Relaxed structures from a DFT study of N on Se's site in Zn4SeS3 (P-43m)

They can include metastable forms and reference structures, such as a clean host or a free molecule. Learned potentials proposed many of the starting structures, and made any amorphous part.

A periodic cell (NS18Se5Zn24, charge +1), relaxed in DD-RSH-CAM with forces of up to 0.18 eV/Å left:
48
Lattice="-5.4591 -5.4591 5.4591 -5.4591 5.4591 5.4591 -5.4591 0 -10.9182" pbc="T T T"
Zn -6.735 -0.963 -9.543
Zn -6.936 1.227 -6.911
S -8.116 -2.785 -5.511
Se -5.402 0.023 -5.471
S -8.137 2.714 -5.503
Se -10.948 -0.043 -5.413
N -11.285 -4.717 -4.706
Zn -9.336 -4.391 -4.399
Zn -6.793 -1.43 -4.101
Zn -9.548 1.423 -4.091
Zn -3.99 1.34 -3.955
S -11.31 -3.441 -3.431
S -10.875 2.89 -2.86
S -8.13 0.035 -2.811
S -13.6 0.018 -2.749
S -2.617 0.041 -2.553
Zn -6.82 -4.05 -1.46
Zn -12.204 1.504 -1.545
Zn -4.018 -1.394 -1.355
Zn -6.814 1.428 -1.389
Zn -9.465 4.072 -1.42
Zn -9.115 -1.132 -1.135
Se -10.891 0.033 -0.088
S -8.142 -2.8 0.038
Se -5.534 -0.076 0.029
S -8.143 2.77 0.003
Zn -12.229 -1.427 1.344
Zn -9.474 1.422 1.387
Zn -4.198 1.378 1.421
Zn -6.865 4.163 1.424
Zn -6.824 -1.497 1.539
S -10.9 -2.74 2.699
S -13.572 -0.042 2.66
S -8.165 0.023 2.744
S -10.862 2.745 2.721
S -2.935 -0.067 2.77
S -5.535 2.77 2.785
S -5.505 -2.892 2.881
Zn -9.586 -1.327 4.005
Zn -4.133 -1.503 4.115
Zn -6.898 1.42 4.165
Zn -6.763 -4.112 4.511
S -8.42 -2.729 5.425
Se -10.894 0.077 5.473
S -8.071 2.885 5.563
Zn -6.994 -1.477 6.728
Zn -9.477 1.503 6.861
Zn -9.278 -1.621 9.257

A periodic cell (NS18Se5Zn24, charge -1), relaxed in DD-RSH-CAM:
48
Lattice="-5.4591 -5.4591 5.4591 -5.4591 5.4591 5.4591 -5.4591 0 -10.9182" pbc="T T T"
S -8.132 -0.008 -8.242
Zn -6.906 1.444 -6.864
S -8.25 -2.798 -5.459
S -8.255 2.799 -5.485
Se -5.478 0.015 -5.444
Zn -9.793 -4.313 -4.334
Zn -6.904 -1.441 -4.091
Zn -9.525 1.425 -4.07
Zn -12.353 -1.4 -4.02
S -10.914 -2.798 -2.792
S -10.942 2.8 -2.804
S -5.458 -2.726 -2.739
S -8.192 -0.004 -2.734
S -2.667 0.016 -2.666
S -5.461 2.732 -2.729
Zn -12.334 1.45 -1.466
Zn -6.885 -4.087 -1.446
Zn -9.537 -1.451 -1.445
Zn -4.039 -1.396 -1.39
Zn -6.855 1.387 -1.383
Zn -9.537 4.076 -1.429
Zn -15.243 -1.112 -1.131
S -8.189 -2.749 -0.005
Se -10.923 0.003 -0.05
Se -5.453 -0.001 0.046
S -8.19 2.754 -0.002
Zn -1.135 -1.109 1.13
Zn -9.489 -4.085 1.441
Zn -6.839 -1.455 1.439
Zn -12.339 -1.392 1.386
Zn -9.518 1.385 1.382
Zn -6.839 4.073 1.423
Zn -4.042 1.454 1.456
S -13.71 0.022 2.659
S -8.18 -0.009 2.731
S -5.463 -2.795 2.793
S -5.432 2.8 2.799
Zn -4.019 -1.403 4.02
Zn -9.474 -1.443 4.085
Zn -6.854 1.428 4.065
Zn -6.59 -4.316 4.329
Se -10.893 0.013 5.441
N -5.459 -5.447 5.457
S -8.121 -2.79 5.455
Se -5.46 -0.014 5.452
S -8.12 2.802 5.483
Zn -9.472 1.449 6.862
S -8.249 -0.01 8.235

A periodic cell (NS18Se5Zn24, net moment 1 μB), relaxed in DD-RSH-CAM:
48
Lattice="-5.4591 -5.4591 5.4591 -5.4591 5.4591 5.4591 -5.4591 0 -10.9182" pbc="T T T"
Zn -6.92 1.473 -6.835
S -8.27 -2.845 -5.452
S -8.266 2.861 -5.483
Se -5.521 0.007 -5.446
Zn -9.686 -4.364 -4.207
Zn -6.924 -1.455 -4.077
Zn -9.528 1.449 -4.084
S -10.905 -2.836 -2.802
S -8.214 0.007 -2.753
S -10.931 2.873 -2.829
S -2.71 -0.018 -2.702
S -5.456 2.718 -2.72
Zn -9.524 -1.457 -1.452
Zn -12.303 1.477 -1.482
Zn -6.865 -4.083 -1.42
Zn -4.092 -1.392 -1.4
Zn -6.859 1.368 -1.386
Zn -9.529 4.079 -1.383
Se -10.916 0.011 -0.076
S -8.193 -2.758 0
S -8.186 2.733 -0.002
Se -5.464 -0.004 0.073
Zn -1.254 -1.047 1.247
Zn -9.519 -4.085 1.419
Zn -12.292 -1.389 1.387
Zn -9.516 1.371 1.384
Zn -6.841 4.081 1.382
Zn -6.859 -1.464 1.456
Zn -4.082 1.475 1.469
S -13.671 -0.015 2.698
S -2.731 0.02 2.731
S -10.929 2.714 2.714
S -5.477 -2.845 2.811
S -8.167 0.007 2.753
S -5.44 2.862 2.813
Zn -9.463 -1.45 4.074
Zn -4.058 -1.436 4.051
Zn -6.842 1.451 4.073
Zn -6.719 -4.366 4.227
S -8.119 -2.835 5.449
Se -10.856 0.018 5.443
Se -5.459 -0.003 5.454
S -8.105 2.874 5.473
Zn -9.453 1.476 6.838
Zn -6.86 -1.435 6.861
S -8.184 0.015 8.177
Zn -9.668 -1.055 9.67
N -10.892 0.022 10.888

A periodic cell (NS18Se5Zn24, charge +3, net moment 2 μB), relaxed in DD-RSH-CAM with forces of up to 0.18 eV/Å left:
48
Lattice="-5.4591 -5.4591 5.4591 -5.4591 5.4591 5.4591 -5.4591 0 -10.9182" pbc="T T T"
Zn -6.89 -1.257 -9.477
Zn -7.14 1.094 -6.595
S -8.066 -2.684 -5.548
Se -5.355 0.035 -5.485
Se -10.904 -0.011 -5.409
S -8.186 2.774 -5.442
N -11.292 -4.738 -4.718
Zn -9.016 -4.263 -4.286
Zn -6.73 -1.391 -4.063
Zn -9.536 1.428 -4.029
S -11.261 -3.621 -3.623
S -8.115 0.034 -2.809
S -10.867 2.882 -2.827
S -13.66 0.085 -2.674
S -2.667 -0.013 -2.624
Zn -12.161 1.491 -1.505
Zn -6.767 -4.042 -1.412
Zn -4.054 -1.404 -1.368
Zn -6.811 1.424 -1.389
Zn -9.449 4.051 -1.4
Zn -9.078 -1.102 -1.102
Se -10.879 0.02 -0.071
S -8.12 -2.795 0.035
Se -5.511 -0.065 0.02
S -8.149 2.741 -0.002
Zn -12.161 -1.441 1.371
Zn -9.465 1.408 1.398
Zn -4.241 1.395 1.42
Zn -6.866 4.123 1.383
Zn -9.441 -4.077 1.48
Zn -6.837 -1.456 1.5
S -10.872 -2.762 2.723
S -13.51 -0.079 2.723
S -2.891 -0.019 2.747
S -10.857 2.727 2.719
S -5.495 -2.836 2.85
S -8.165 0.002 2.752
S -5.537 2.771 2.782
Zn -9.575 -1.351 4.006
Zn -4.144 -1.468 4.088
Zn -6.882 1.399 4.118
Zn -6.924 -4.045 4.198
S -8.358 -2.75 5.468
Se -10.879 0.033 5.483
S -8.122 2.813 5.516
Zn -7.222 -1.132 6.573
Zn -9.532 1.49 6.852
Zn -9.302 -1.627 9.263
